Calculations on the polar dissociation of an isolated SO$_{2}$I$_{2}$ molecule by electron impact to isomerized SOI$_{2}$⁺ and O⁻ with r2SCAN-D4//ωB97X-D3(BJ) (remark: not checked against measurements) yield a 0 K thermochemical limit for the reaction of 11.72 eV.

With PBE0-D3(BJ)//ωB97X-D3(BJ), we obtain for the gas-phase dissociative ionization e⁻ + Ir(MeCp)(cod) → Ir(MeCp)⁺ + cod + 2 e⁻ (cod: 1,5-cyclooctadiene) (remark: not checked against measurements) a 0 K thermochemical limit for the reaction of 11.58 eV.

Calculations on the gas-phase dissociative electron attachment e⁻ + AsClBr2 → AsClBr + Br⁻ with B2GP-PLYP-D3(BJ)//ωB97X-D3(BJ) (remark: not checked against measurements) yield a 0 K thermochemical limit for the reaction of -0.69 eV.

Calculations on the gas-phase dissociative ionization e⁻ + AlH(NEtMe2) → AlH⁺ + NEtMe2 + 2 e⁻ with CCSD(T)//ωB97X-D3(BJ) (remark: not checked against measurements) yield a 0 K thermochemical limit for the reaction of 9.05 eV.